First-principles data

We ran DFT-PBE on ordered Sn0.25Si0.75 (space group C2, monoclinic) and found that its density of states N(E) averaged over approximately E_F ± 0.4 eV is 0.212 states/eV per atom.
We ran PBE+D3(BJ) on Au3Be4Cd (space group R3, rhombohedral) and found that its density of states N(E) averaged over approximately E_F ± 0.4 eV is 0.186 states/eV per atom.
When WTiS4 (space group Cm, monoclinic) is calculated with r2SCAN+rVV10, the density of states N(E) averaged over approximately E_F ± 0.4 eV is 0.280 states/eV per atom.
We ran DFT-PBEsol on Sb_S (site 6 of 10) in a sheet of Nb2ZrHf2S10 (10% Sb) and found that its density of states N(E) averaged over approximately E_F ± 0.4 eV is 0.336 states/eV per atom.
We ran DFT (LDA) on CrGe2SeS2 (space group Immm, orthorhombic) and found that its density of states N(E) averaged over approximately E_F ± 0.4 eV is 0.270 states/eV per atom, its spin polarization near E_F is 88.95 % and its highest spin moment of any atom is 3.884 μ_B.
We ran DFT-PBEsol on Ag_Fe in NiPdCoFe (space group Pmmm, orthorhombic) (12.5% Ag) and found that its density of states N(E) averaged over approximately E_F ± 0.4 eV is 0.891 states/eV per atom, its spin polarization near E_F is -57.80 %, its M_tot per cell is 41.26 μ_B and its highest spin moment of any atom is 2.850 μ_B.
We ran DFT-PBE on Ge_As in Ag3AsS4 (space group P-43m, cubic) (1 in 4) (remark: doubtful) and found that its density of states N(E) averaged over approximately E_F ± 0.4 eV is 0.244 states/eV per atom.
We ran DFT-PBE on P_i⁰ in ordered Al0.5Ga0.5P (space group P4/mmm, tetragonal) (32-atom cell) and found that its density of states N(E) averaged over approximately E_F ± 0.4 eV is 0.292 states/eV per atom.
We ran DFT-PBEsol on In substituting for W (site 1 of 2) in MoWN2 (space group P3m1) (1 in 8) and found that its density of states N(E) averaged over approximately E_F ± 0.4 eV is 0.359 states/eV per atom.
We ran DFT (LDA) on PtTiS4 (space group P-3m1, trigonal) and found that its density of states N(E) averaged over approximately E_F ± 0.4 eV is 0.232 states/eV per atom.
We ran DFT-PBE on MoTa3 (space group Fm-3m, cubic) and found that its density of states N(E) averaged over approximately E_F ± 0.4 eV is 1.066 states/eV per atom, its VRH shear modulus G is 64.13 GPa, its isotropic Young's modulus in the Voigt–Reuss–Hill (VRH) scheme is 174.6 GPa, its mixing energy relative to Mo and Ta in the Im-3m structure is -64.98 meV atom⁻¹, its ν_H is 0.361 and its polycrystalline longitudinal sound velocity is 4.419 km/s.
We ran DFT-PBEsol on Bi substituting for Si (next to 5 Ge and 5 W) in WGeSi (space group Cm) (1 in 12) and found that its density of states N(E) averaged over approximately E_F ± 0.4 eV is 0.224 states/eV per atom.
When C15 HfCo2 (space group Fd-3m) is calculated with DFT-PBE, the density of states N(E) averaged over approximately E_F ± 0.4 eV is 1.282 states/eV per atom, the spin polarization near E_F is -33.20 % and the highest spin moment of any atom is 0.677 μ_B.
When a neutral Ti-on-Ta antisite in TiTaCo3Al3 (space group P-4m2) (32-atom cell) is calculated with DFT (LDA), the density of states N(E) averaged over approximately E_F ± 0.4 eV is 1.037 states/eV per atom and the highest spin moment of any atom is 0.008 μ_B.
We ran WC on ordered Ta0.5Nb0.5Co3 (space group Amm2, orthorhombic) (remark: doubtful: the average over energy may be far from the value at the Fermi level itself, and can even change the other way) and found that its density of states N(E) averaged over approximately E_F ± 0.4 eV is 1.118 states/eV per atom.
We ran DFT-r2SCAN on Sb substituting for V (next to 6 N) in RuVCN (space group P3m1) (1 in 8) (remark: doubtful: the average over energy may be far from the value at the Fermi level itself, and can even change the other way) and found that its density of states N(E) averaged over approximately E_F ± 0.4 eV is 0.587 states/eV per atom.